Computed values

According to revPBE, 2H-indium arsenide has a lowest optical phonon at the zone centre (negative if imaginary) of 40.38 cm⁻¹.
At the PET-OMAD-S (machine-learned potential) level, ordered W0.25Mo0.75 [#65] (-4.5% [010] uniaxial strain, lateral dimensions fixed) shows an energy relative to the unstrained cell of 42.51 meV/atom and a uniaxial stress, positive in tension of -20.60 GPa.
According to MACE-MPA-0 (machine-learned potential), HfZr2NbN4 [#160] has a bulk modulus of 270 GPa.
At the revTPSS level, ScZr2C3 [#139] shows a density of states within about 0.2 eV of the Fermi level of 0.319 states/eV per atom.